DFT results

Ca2CdSb2 [Pnma], (001) surface, 8.7 Å film
functional: r2SCAN+rVV10
remark: doubtful: it includes the strain energy of another functional's geometry
surface energy γ: 0.72 J m-2